DFT results

When a top Zr atom (originally bonded to 6 F) carrying 3 I (the surface has 3 F fewer) on amorphous ZrF4 (1.39 nm² cell) is calculated with r2SCAN+rVV10 (remark: one site of one small amorphous model), the Zr Bader charge is 2.53 e, the Q_Bader(ligands, total) is -1.40 e, the distance the Zr atom is displaced outwards is 0.05 Å, the shortest bond distance from the Zr atom to the surface is 2.00 Å and the remaining surface coordination of the Zr atom, ligands excluded is 4.